First-principles data

SevenNet-0 (machine-learned potential) predicts that IrCo2Pt (I-4m2) (-1% biaxial strain in the (100) plane) has an atomic volume of 13 Å3/atom. vdW-DF-cx gives PbHgTe$_{2}$ (P3m1, No. 156) (remark: doubtful) an electron effective mass of 0.10 m0. GFN1-xTB (tight binding) gives NaCl-type copper monobromide (remark: doubtful) a hole effective mass (harmonic mean over directions) of 1.700 m0. In experiments on CuBr (F-43m), the hole mass is 1.4 m_e. PET-MAD-S 1.6 (machine-learned potential) predicts that 2H-CuGaO2 (P63/mmc) (+2% biaxial strain in the (0001) plane) has a strain energy of 7.802 meV atom⁻¹ and an average in-plane stress (σ$_{xx}$ + σ$_{yy}$)/2 (tensile > 0) of 5.517 GPa.